DFT results

crystal, theory, remark, "log10(rate/s⁻¹) for single-pore barrier crossing from the gas (p = 1 bar, T = 25 °C)", "log10(rate/s⁻¹) for single-pore barrier crossing from the gas (p = 1 bar, T = 400 °C)"
one H2O molecule on free-standing graphene with a divacancy whose 4 rim atoms are replaced by O, transition-state theory on RPBE-D3(0) on r2SCAN+rVV10 geometries, "not checked against measurements; rough, by a factor of ten or more; no tunnelling", -67.3, -27.0